Simulation summary

* LaTl5S4 (P-1), neutral O interstitial, 30-atom cell, from the pure elements: MACE-MPA-0 (machine-learned potential) defect formation energy -0.65 eV